First-principles data

Crystal; Symmetry; Theory; AMSET electron drift mobility at T = 600 K [cm²/(V s)]; (S²σ)_max (n-type, T = 600 K, AMSET) [μW/(cm K²)]; Seebeck coefficient calculated with AMSET at 600 K and an electron concentration of 10¹⁹ cm⁻³ [uV/K]; Maximum figure of merit zT under electron doping at 600 K using an assumed lattice thermal conductivity; AMSET electron mobility along the second-best axis at 600 K [cm²/(V s)]; Polar optical phonon scattering rate of electrons in the pure crystal at 600 K [per ps]
La2PdSe3; Pnma; AMSET without the carriers' screening of phonons (r2SCAN's bands fitted to HSE06's, with spin-orbit coupling); 8; 6.4; -408; 0.30; 7; 247.0